Formula, Space group, Functional, Bulk elastic modulus [GPa]
BaZnB2O5, "C2, No. 5", r²SCAN, 61
Ti3W, "P21/m, No. 11", r²SCAN, 137
Mg2CdTe3, "Cc, No. 9", r²SCAN+rVV10, 40
Y2Ir2Sn, P4/mbm, r²SCAN+rVV10, 118
LaAuTl2, "I4/mmm, No. 139", r²SCAN, 57
Fe7Ni2, "P-3m1, No. 164", r²SCAN, 186
HoFe3Ge2, "P63/mmc, No. 194", r²SCAN, 114
Mn2V3O8, "Pca21, No. 29", r²SCAN+U+rVV10, 143